DFT results

tetragonal FeRh4 (I4/m) | r2SCAN meta-GGA | density: 11.48 g/cm³ | energy above competing phases: 29 meV/atom | cohesive energy: 5.35 eV/atom | states at Fermi level: 1.08 per eV per atom
orthorhombic CsDyHgTe3 (Cmcm), (100) surface plane, against: water | HSE06, as a correction to r2SCAN+rVV10 (remark: a learned potential puts a cut that couldn't be used 0.06 J/m² lower; 4f levels left out) | ionisation energy by HSE06: 4.53 eV | electron affinity by HSE06: 2.84 eV
tetragonal CaCo2As2 (I4/mmm) | r2SCAN+rVV10 | density: 6.39 g/cm³ | energy above competing phases: -1 meV/atom | cohesive energy: 4.27 eV/atom | states at Fermi level: 0.44 per eV per atom
trigonal Ba3Si6O9N4 (P3) | HSE06 hybrid DFT | calculated band gap: 6.01 eV
hexagonal Ta2GaN (P6_3/mmc), dilute Zn impurity | r2SCAN meta-GGA | heat of solution of Zn: -0.01 eV | heat of solution of Zn at saturation: 0.07 eV | change of volume by one atom of Zn: -0.3 Å³
monoclinic AgGa(SO4)2 (C2/m) | r2SCANh | formation energy: -1.46 eV/atom
PrPdSn (P-62m), (10-10) surface | r2SCAN meta-GGA | work function: 2.89 eV
YAuSn (P63mc) | r2SCAN+rVV10 | density: 9.66 g/cm³ | energy above competing phases: 37 meV/atom | cohesive energy: 4.80 eV/atom | states at Fermi level: 0.12 per eV per atom